{"compound": "monoclinic Al₂In₂SbAs₃", "space_group": "Pm", "method": "LDA", "theoretical band gap [eV]": 0.38}
{"compound": "B1 CrN", "method": "PBEsol", "remark": "not the ground state", "net moment [μB/atom]": 0.92}
{"compound": "rhombohedral ZnGaInO₄", "space_group": "R3m", "method": "GW (G₀W₀@PBEsol)", "theoretical band gap [eV]": 2.90, "expt.": "ZnGaInO4 (R-3m): band gap = 3.5 eV (single crystal)"}
{"compound": "L12 Pd₃Au", "space_group": "Pm3̄m", "method": "r2SCAN", "lowest optical phonon at the zone centre (negative if imaginary) [cm⁻¹]": 121.6}
{"compound": "monoclinic CuSbCl₄", "space_group": "C2/m", "method": "PBE+D3(BJ)", "theoretical smallest direct gap [eV]": 0.619}
{"compound": "GeSn2N4", "space_group": "P21/m", "method": "SevenNet-l3i5 (machine-learned potential)", "elastic Debye temperature [K]": 361.4}
{"compound": "MgFeO2", "space_group": "R-3m", "system": "+1% uniaxial strain along [1-100]", "method": "PET-OMat-S (machine-learned potential)", "volume [Å³/atom]": 10.2}
{"compound": "cubic Nb₃Ta", "space_group": "Fm3̄m", "method": "PET-OMat-S (machine-learned potential)", "remark": "without LO-TO splitting", "top optical phonon [cm-1]": 204}